We ran PBEsol on Pd2Cu3In2 (space group C2/m, No. 12) and found that its energy of formation is -0.22 eV per atom. We ran HLE17 on Ti4CoCu8Al3 (space group P4/mmm, No. 123) (P = 8 GPa) and found that its net moment is 0.43 μB per atom. We ran PBEsol on MgCdZnHgS4 (space group Pmm2) (on the lattice of MgCdZnHgSe4) and found that its bulk modulus is 32 GPa. We ran r2SCAN on BaSrAu3 (space group Amm2, No. 38) (P = 4 GPa) and found that its density of states within about 0.2 eV of the Fermi level is 0.406 states/eV per atom. When PuCd3 (space group Pm-3m, No. 221) is calculated with LDA (remark: not the ground state), the density of states within about 0.4 eV of the Fermi level is 2.734 states/eV per atom, the shear modulus (Hill average) is 13.82 GPa, the Young's modulus (Hill average) is 38.65 GPa, the highest zone-centre vibration of the computed cell is 118.4 cm⁻¹, the largest spin moment on one atom is 5.223 μB and the Poisson's ratio (Hill average) is 0.399. We ran CHGNet 0.3.0 (machine-learned potential) on Sr2OsZnO6 (space group C2/m, No. 12) and found that its shear modulus (Hill average) is 35.57 GPa, its Young's modulus (Hill average) is 97.68 GPa, its Poisson's ratio (Hill average) is 0.373, its longitudinal speed of sound in a polycrystal is 5.074 km/s, its transverse speed of sound in a polycrystal is 2.283 km/s and its elastic Debye temperature is 327.6 K. When CdGaAlSe2TeS (space group P1, No. 1) is calculated with PET-OMAD-S+D3(BJ) (machine-learned potential), the bulk modulus is 40 GPa. We ran SevenNet-l3i5 (machine-learned potential) on SrNiSi2 (space group Cmcm) (remark: without LO-TO splitting) and found that its top optical phonon is 364 cm⁻¹.